First-principles data

## a-InGaZnO4 (cooling rate 3 K/ps), H atom (of a hydroxyl; nearest O at 0.980 and 2.28 Å; its O has Zn at 2.13 Å (which has 4 O), In at 2.20 Å (6 O), In at 2.20 Å (5 O)) at an O vacancy holding two H (charge +2; as one H on metal and a hydroxyl; the missing O was bonded to 2 In and 1 Ga; nearest metals Ga at 1.9 Å, In at 2.0 Å, In at 2.3 Å, Ga at 3.3 Å and Zn at 3.6 Å)
HSE06 on r²SCAN geometries results
remark: such values missed their lab check, which had only other elements; a learned potential made the glass
quadrupolar coupling C_Q(²H): 0.259 MHz
EFG tensor asymmetry: 0.04